Simulation summary

interstitial H in non-crystalline In-Sn oxide of metal ratio In:Sn = 1:1, total charge -1, r(H–In)₁ = 1.84 Å, r(H–In)₂ = 2.01 Å, r(H···O) = 2.35 Å to the nearest O by r2SCAN (remark: a learned potential made the glass; this method's wavenumbers just missed their lab check) → highest harmonic vibrational frequency of H 1493 cm-1, Bader charge of the hydrogen atom -0.42 e